- InGaPAs (space group I212121), -1% uniaxial strain along [010]: DFT (PBEsol) mean electron effective mass 0.03 m_e
- TiSiC2 (space group P3m1): DFT (PBE) (remark: doubtful) mean electron effective mass 0.30 m_e
- tetragonal LaYGa₂O₆ (space group No. 123): DFT (PBEsol) mean electron effective mass 0.54 m_e
- Zn2SnGeO6 (space group R3): DFT (PBE) mean electron effective mass 0.19 m_e
- cubic KCaF₃ (space group No. 221): WC mean electron effective mass 0.57 m_e
- orthorhombic ZrSi₃O₈ (space group No. 42): DFT (PBE) mean electron effective mass 0.95 m_e
- WMoSe3Te (space group P3m1), -3.6% biaxial strain in the (0001) plane, other dimensions held: DFT-LDA mean electron effective mass 0.51 m_e
- HfZrO4 (space group P4/mmm): DFT (PBEsol) (remark: doubtful) mean electron effective mass 0.80 m_e
- orthorhombic BaPbTi₂O₆ (space group No. 25), -1.5% biaxial strain in the (100) plane: r2SCAN meta-GGA (remark: doubtful: it relaxed to a cell whose proportions differ from the given one's by over 8%) mean electron effective mass 0.74 m_e
- monoclinic HfZrGe₂O₈ (space group No. 3): DFT-LDA mean electron effective mass 0.64 m_e
- ScGe2SbS5, sheet: RPBE mean electron effective mass 1.24 m_e
- tetragonal LaSi₂TaO₈ (space group No. 119): DFT (PBEsol) (remark: doubtful) mean electron effective mass 2.15 m_e
- rhombohedral ScGa₂AlO₆ (space group No. 146), +3.6% shear strain between [11-20] and [1-100]: DFT (PBE) mean electron effective mass 0.37 m_e
- rhombohedral LaYAlGaO₆ (space group No. 146), +3% biaxial strain in the (0001) plane: DFT (PBE) mean electron effective mass 0.53 m_e
- polar orthorhombic ZrO₂, -3% biaxial strain in the (001) plane: r2SCAN+rVV10 mean electron effective mass 1.09 m_e
- rhombohedral NaLiNb₂O₆ (space group No. 146): revPBE mean electron effective mass 1.55 m_e
- H2O (space group P42nm), +3.6% uniaxial strain along [001], other dimensions held: DFT-LDA mean electron effective mass 0.42 m_e
- rhombohedral RbLuPI (space group No. 160), at 4 GPa: revPBE mean electron effective mass 0.83 m_e
- orthorhombic HfZrTi₂O₈ (space group No. 21): DFT (PBEsol) mean electron effective mass 0.75 m_e
- Al4PAs3 (space group Cm), on the lattice of Ga4PAs3: DFT (PBEsol) (remark: doubtful) mean electron effective mass 0.33 m_e
- monoclinic BaSrAs₄O₁₂ (space group No. 10): DFT (PBE) mean electron effective mass 0.46 m_e
- monoclinic ordered Si₀.₅Ge₂.₅N₄ (space group No. 9), -0.8% biaxial strain in the (001) plane: DFT (PBE) mean electron effective mass 0.31 m_e
- rhombohedral LiICl₂ (space group No. 166): DFT (PBE) mean electron effective mass 1.89 m_e
- cubic CsPbBr3 (space group Pm-3m), -1.6% uniaxial strain along [111]: r2SCAN meta-GGA (remark: doubtful: the result may have an error that comes from the set-up or the analysis) mean electron effective mass 0.23 m_e